Computed values

amorphous indium-gallium oxide (1:2 In:Ga), O atom (bonded to 2 In and 1 Ga; 3.02 Å from the defect) at an O vacancy holding one H (charge +1; as H on metal; the missing O was bonded to 3 Ga; nearest metals Ga at 1.9 Å, Ga at 1.9 Å, Ga at 2.6 Å, In at 3.2 Å and Ga at 3.3 Å) by HSE06 on r2SCAN geometries (remark: such values missed their lab check; a learned potential made the glass) -> NQCC C_Q for ¹⁷O 5.74 MHz
Au (Fm-3m, no. 225), Au-site Ru impurity at the 60° dislocation (b = 1/2⟨110⟩), 1/2⟨110⟩(111) slip system, dislocation line along ⟨110⟩, one defect every 8.7 Å along the dislocation by RPBE on PBEsol geometries (remark: the same calculation in r2SCAN missed its lab check in other metals; only the best place tried, as it's hardly bound or is repelled) -> binding energy to the dislocation (positive = attractive) 0.03 eV
BN (F-43m), C on B's site next to a vacancy of N, charge +1, spin 1/2, about C3v symmetry, nucleus: B with 4 N at 1.55 to 1.59 Å, 2.54 Å from the atom with the most spin, mean of 6 alike by HSE06 hybrid DFT (remark: in a test radical the isotropic part was over 25% off the all-electron value) -> isotropic ¹¹B hyperfine coupling constant 1.48 MHz, A_dip(¹¹B) (A∥ = A_iso + 2A_dip) 1.07 MHz
regular Si-Si bond + 2 F, near the SiO2/Si0.5Ge0.5(001) interface (Si0.5Ge0.5 strained to Si), distance from interface 1 into the Si0.5Ge0.5: 1.6 Å by HSE06 hybrid DFT (remark: one site in one model; not checked against measurements) -> binding energy of 2 F relative to free atoms (positive = bound), in charge state +1 before and after 9.60 eV
aqueous H2O2–HF oxidation of the Si–H bond of SiH(GeH3)2–H as a molecular model of SiGe, 3 extra explicit H2O, preassociated etchant at 1 mol/L, multistep oxidation by ωB97M-V/SMD//B3LYP-D4 (remark: this method missed its lab check) -> activation free energy at 25 °C (largest rise from the reactants or any earlier minimum) 145.0 kJ/mol, log10 of the Eyring rate constant per bond (s⁻¹) at 25 °C and 1 M preassociated etchant -12.6
the gas-phase silylation Rh(MeCp)(chd) + SiH4 → Rh(SiH3)(chd) + MeCpH, MeCpH: 1-methylcyclopentadiene, chd: 1,3-cyclohexadiene by PW6B95-D3(BJ)//ωB97X-D3(BJ) (remark: not checked against measurements; the saddle lies below the separated products; part of the path wasn't followed, so the barrier may be higher; a far lower saddle may exist) -> enthalpy barrier at 298 K with respect to the free reactants on the singlet potential energy surface 123.8 kJ/mol
low quartz (SiO2), Mg–Mg defect pair (Mg_Si–Mg_Si), -1 charge state, S = 1/2, symmetry close to C1 by PBEsol on HSE06 geometries -> net spin magnetization summed over all Mg sites 0.00 electrons, net spin magnetization summed over all O sites 0.99 electrons, net spin magnetization summed over all Si sites 0.01 electrons
H-terminated Si0.5Ge0.5(100)-(2×1) (one H per dimer atom), C atom (in C4H10AlO; bonded to 3 H and C; one of 2 alike) of the adsorbed product of the step Si-H* + AlMe2(OiPr) → Si-AlMe(OiPr)* + CH4, θ = 0.82 nm⁻² by HSE06 ΔSCF on r2SCAN+rVV10 geometries (remark: its lab check passed, but had no case like this; one random arrangement of the alloy; the product may have lower forms) -> C 1s core-level binding energy (CLBE, from the surface's pre-adsorption vacuum level, aligned to one measured peak) 289.27 eV
grain boundary diffusion of F along the Σ3(112)[1-10] symmetric tilt boundary of fcc Rh by r2SCAN meta-GGA (remark: this method missed its lab check) -> energy of substitutional F above the most favourable F configuration there 0.00 eV, energy difference between the substitutional F–vacancy pair on Rh sites and the most stable state of F there 0.87 eV, energy of interstitial F above the most favourable F configuration there 0.40 eV
C on Si's site with added F near the interface of nitrided SiO2 on the polar faces of 4H-SiC, depth 3.2 Å into 4H-SiC measured from interface 1, the (0001) Si face of 4H-SiC facing nitrided SiO2 by HSE06 hybrid DFT (remark: one site in one model; shallow levels aren't counted; the passivant doesn't stay bonded at the defect) -> stable charge state at the VBM of 4H-SiC 1 e, lowest-formation-energy charge state at the 4H-SiC conduction band minimum -1 e
the aqueous cleavage of the Si-Si bond of SiH3-SiH3 (a cluster model of silicon) by OH⁻, 6 further explicit waters, etchant at 1 mol/L, associative path by B3LYP-D4/C-PCM (remark: this method missed its lab check) -> ΔG at 25 °C from the lower to the upper of the two points defining the ωB97M-V barrier 57.6 kJ/mol
rock-salt TaC, N–vacancy defect pair (N_C–V_C), minimum-energy geometry along the jump path by DFT (PBEsol) (remark: a rival form or path lies close; not checked against measurements) -> relaxation volume -2.5 Å3
diamond (C), substitutional Li dopant, N↑ − N↓ equivalent to 3 μB at q = 0 and 2 μB at q = -1 by DD-r2SCAN (remark: the spin is unsure; such values missed their lab check) -> vertical emission energy for radiative electron capture at charge state 0 2.81 eV, vertical defect-to-conduction-band transition energy, initial charge -1 3.25 eV, vertical emission energy for recombination of a valence band hole with the defect in charge state -1 2.33 eV, vertical optical ionization energy, hole to the valence band, initial charge state 0 2.78 eV
C-type Dy2O3, interstitial K atom by DD-RSH-CAM (remark: a lower state may be missing; the carriers may be the host's own; the host's gap may be too wide; this method missed its lab check; 4f levels left out) -> charge-state transition level (+1/0) referenced to the VBM 5.65 eV, donor ionization energy (+1/0) 1.07 eV
IrSi (Pnma, no. 62), vanadium on the Ir site by r2SCAN meta-GGA -> Bader charge on V 1.13 e, atomic magnetic moment of vanadium 1.16 Bohr magnetons, relaxation volume 0.3 Å3, minimum V-Si distance 2.50 Å, minimum V-Ir distance 2.74 Å
surface step Si3H8* → SiH3SiH2* + SiH3* on Si-terminated C54-TiSi2(111) with a preadsorbed CH3 coverage of 10.3 nm⁻², surface cell area 1.36 nm² by rev-vdW-DF2 (remark: this method missed its lab check on clean surfaces' barriers; the layer has a lower arrangement that the search missed; the surface itself rearranges; may include a further rebuilding of the surface; only an estimate, as no saddle converged; it binds differently on the clean surface) -> difference in gas-referenced transition-state energy between the covered and clean surfaces (covered − clean) 3.05 eV